vacuum-separated HfO2 (-101) slab containing 8 cation layers and constructed from the monoclinic structure (space group P21/c), 3 HCl adsorbed on each surface per 35 Å² cell / r2SCAN+rVV10 (remark: not checked against measurements) / energy with respect to the bulk monoclinic (P21/c) phase and isolated HCl at 0 K -39.1 meV per cation